Computed values

At the HSE12 level, the (10-11) surface of Fe3Ga2 (space group R-3m) (13.5 Å film) shows a calculated band gap of 0.00 eV.
According to SevenNet-l3i5 (machine-learned potential), the neutral point defect Sc_{i} in Sc2Mn2CSi2 (space group No. 139) (35-atom cell, from the pure elements) has a formation enthalpy of 2.90 eV.
At the PET-OMat-S (machine-learned potential) level, the neutral point defect In_{Al} (site 2 of 4) in indium gallium aluminum arsenide (In3GaAl4As8) (space group No. 6) (32-atom cell, from the pure elements) shows a formation enthalpy of 0.52 eV.
According to optB88-vdW, the (001) facet of barium silver iodide (BaAgI3) (space group No. 12) (5.1 Å film) has a calculated band gap of 2.99 eV.
At the PET-OMat-S (machine-learned potential) level, titanium tungsten chromium nitride (TiWCr2N2) (space group No. 99) shows a lowest zone-centre optic mode frequency (negative when imaginary) of 129.9 1/cm.
According to MS1, platinum germanide (Pt7Ge) (space group No. 225) has a DOS within ~0.4 eV of EF of 0.943 states/eV per atom.
According to PBEsol, the neutral point defect Va_{F} (site 3 of 4) in InNH5OF4 (space group No. 2) (24-atom cell, from the pure elements) has a formation enthalpy of 4.87 eV.
According to PBEsol, As substituting for S in Th2N2S (space group P-3m1) (1 in 6) (remark: doubtful) has a net magnetic moment of the simulation cell (spin only) of 0.476 Bohr magnetons and a highest spin moment of any atom of 0.160 Bohr magnetons.